DFT results

When adsorbed Ir(CH2CHCH2)(CO)3 on Ir(211) is calculated with rev-vdW-DF2 (remark: some starts fell apart, so it may be short-lived), the shortest bond from adsorbate Ir to surface Ir is 2.72 Å, the shortest bond from adsorbate C to surface Ir is 1.95 Å, the shortest bond from adsorbate H to surface Ir is 1.83 Å, the longest C-C bond length within the adsorbate is 1.49 Å, the C-H bond length within the adsorbate is 1.21 Å and the longest Ir-C bond length within the adsorbate is 2.17 Å.